{"formula": "cubic indium phosphide(110)", "sg": "No. 216", "case": "12.5 Å slab", "xc": "DFT-PBEsol", "surface formation energy [J/m²]": 0.70, "experiment": "surface energy 0.86 J/m² (single crystal, (110) face, indentation bend fracture)"}
{"formula": "monoclinic Mg1 Sb2(010)", "sg": "No. 11", "case": "4.0 Å slab", "xc": "optB88-vdW", "remark": "doubtful: it includes the strain energy of another functional's geometry", "surface formation energy [J/m²]": 0.46}
{"formula": "tetragonal yttrium oxytelluride (Y2O2Te)", "sg": "No. 139", "case": "(100) surface plane, 9.7 Å slab", "xc": "SevenNet-0 (machine-learned potential)", "surface formation energy [J/m²]": 0.89}
{"formula": "orthorhombic Ge1 Ni1 Pd1 Si1(100)", "sg": "No. 31", "case": "8.4 Å slab", "xc": "PET-OMat-S (machine-learned potential)", "surface formation energy [J/m²]": 1.20}
{"formula": "In2AlP2As", "sg": "P3m1", "case": "(11-20) surface, 6.2 Å film", "xc": "PBEsol+D3", "remark": "doubtful: it includes the strain energy of another functional's geometry", "surface formation energy [J/m²]": 0.93}
{"formula": "quartz-type germanium dioxide(0001)", "case": "7.7 Å slab", "xc": "SevenNet-0 (machine-learned potential)", "surface formation energy [J/m²]": 0.80}
{"formula": "rhombohedral As3 Ga2 In3 P2(11-20)", "sg": "No. 160", "case": "8.4 Å slab", "xc": "MACE-MPA-0+D3(BJ) (machine-learned potential)", "surface formation energy [J/m²]": 0.67}
{"formula": "rhombohedral Al3 As5 In2(11-20)", "sg": "No. 160", "case": "8.3 Å slab", "xc": "DFT-PBE", "remark": "doubtful: it includes the strain energy of another functional's geometry", "surface formation energy [J/m²]": 0.57}
{"formula": "B3 zinc oxide(110)", "case": "11.5 Å slab", "xc": "DFT-PBE", "surface formation energy [J/m²]": 0.88}
{"formula": "monoclinic Al4 Os1 Ru1(100)", "sg": "No. 12", "case": "12.5 Å slab", "xc": "PET-MAD-S 1.6+D3(BJ) (machine-learned potential)", "surface formation energy [J/m²]": 2.14}
{"formula": "orthorhombic As2 Co1 Ni1(001)", "sg": "No. 58", "case": "3.6 Å slab", "xc": "DFT-PBEsol", "remark": "doubtful: it includes the strain energy of another functional's geometry", "surface formation energy [J/m²]": 0.84}
{"formula": "omega-zirconium(0001)", "sg": "No. 191", "case": "14.5 Å slab", "xc": "DFT-PBE", "remark": "doubtful: it includes the strain energy of another functional's geometry", "surface formation energy [J/m²]": 2.05, "experiment": "Zr (α (hcp), P63/mmc): mean surface energy 1.9 J/m²"}
{"formula": "breithauptite (nickel antimonide)", "sg": "No. 194", "case": "(10-10) surface plane, 6.9 Å slab", "xc": "PET-OMat-S (machine-learned potential)", "surface formation energy [J/m²]": 0.84}
{"formula": "tetragonal Ge1 Mo1 Si1(110)", "sg": "No. 107", "case": "4.6 Å slab", "xc": "DFT-PBEsol", "remark": "doubtful: it includes the strain energy of another functional's geometry", "surface formation energy [J/m²]": 2.09}
{"formula": "trigonal Al2 Ca1 Pb1 Si1(11-20)", "sg": "No. 156", "case": "8.7 Å slab", "xc": "DFT (LDA)", "remark": "doubtful: it includes the strain energy of another functional's geometry", "surface formation energy [J/m²]": 0.77}
{"formula": "monoclinic Al1 In1 N6 Sc4(010)", "sg": "No. 12", "case": "14.0 Å slab", "xc": "DFT (LDA)", "remark": "doubtful: it includes the strain energy of another functional's geometry", "surface formation energy [J/m²]": 2.93}